Calculated properties

Ir(111)-(2×2) with 0.25 ML of O in fcc sites, O atom (in C10H10Co2O4; bonded to C; O-C 1.18 Å; one of 2 alike) of reacted dicobalt hexacarbonyl tert-butylacetylene (split into C10H10Co2O4 (on Ir), CO (on Ir and O) and CO2 (with O from the slab, with no bond to the surface)), coverage 0.98 × 10¹⁴ cm⁻²; PBEsol ΔSCF on r2SCAN+rVV10 geometries (remark: its lab check passed, but had no case like this; other products may be lower); O 1s XPS peak position on a Fermi-referenced binding-energy scale calibrated with one measured line 530.60 eV